Q: What does WC give for monoclinic CaPb2SnTe4 in P2/m, monoclinic (remark: doubtful)?
A: The hole mass (harmonic mean over directions) is 0.071 m_e.

Task: estimate the r²SCAN+D3(BJ)-ATM result for tetragonal BiSbNb2O8 in I-4, tetragonal (remark: doubtful: the cell and its end members may not have kept one structure).
Answer: energy of mixing from BiNbO4 and SbNbO4 in the I41/a structure 2.313 meV/atom

Q: What does r2SCAN give for Ta2Ga in P63/mmc?
A: The energy of formation is -0.2 eV per atom.

Q: What does r2SCAN give for zinc-blende ZnO?
A: The highest zone-centre vibration of the computed cell is 545.1 cm⁻¹.

Q: What does SOGGA give for trigonal WSTe in P-3m1, trigonal?
A: The calculated band gap is 0.0 eV.

Task: estimate the SCAN+rVV10 result for trigonal WTiSi3C5 in P3m1, trigonal (-2.4% uniaxial strain along [11-20]).
Answer: volume 11 Å³ per atom

Task: estimate the LAK result for hexagonal lanthanum indate in P6_3/mmc, hexagonal (at 16 GPa).
Answer: calculated band gap 3.3 eV

Task: estimate the HSE06 result for monoclinic Sr2MnHgO2Se2 in Cm, monoclinic.
Answer: calculated band gap 1.9 eV